* (010)-oriented In$_3$Al$_2$GaN$_6$ surface in Cm, no. 8, 10.0 Å thin film: PBEsol calculated band gap 0.79 eV